Task: estimate the r2SCAN result for AlAgO2 (space group Pna21, No. 33) (biaxially strained by +1% in the (001) plane).
Answer: longest center-to-vertex distance in the O coordination polyhedron 1.767 Å and relative change in the (001) interplanar spacing -1.177 %

Q: What does HSE06 give for KTlO (space group C2/m) (+1.6% uniaxial strain along [100])?
A: The longest center-to-vertex distance in the O coordination polyhedron is 2.753 Å.